Simulation summary

TiV4O12 (P213), element: O by r2SCAN+U -> energy of a vacancy of O in a face 0.26 eV